Computed values

We ran ωB97X-D3(BJ) on the reactant complex of the gas-phase protolysis NiCp2 + CH3SH → Ni(CH3S)Cp + CpH (triplet) and found that its Ni-C internuclear distance for the bond broken in going from reactants to products is 2.19 Å, its Mayer bond order (MBO) of the Ni–C bond cleaved during the reaction is 1.90, its H-S internuclear distance for the bond broken in going from reactants to products is 1.34 Å, its Mayer bond order (MBO) of the H–S bond cleaved during the reaction is 0.95, its d(Ni–S) for the bond formed by the reaction is 4.34 Å and its Ni-S Mayer bond order (bond formed by the reaction) is 0.00.
When polar orthorhombic (Pca21) ZrO2 with Be on 3.12% of the cation sites and compensating vacancies on 1.56% of the O sites ((001) film at -2% biaxial strain, one quasi-random Zr31BeO63 cell, uniform polarization reversal through the tetragonal structure) is calculated with DFT-LDA (remark: not checked against measurements), the ferroelectric switching energy barrier is 13.6 meV per formula unit, the energy offset of the reversed-polarization state from the starting state, without dopant migration is 3.7 meV per formula unit and the P_s along c (ΔP/2) is 55.2 μC/cm².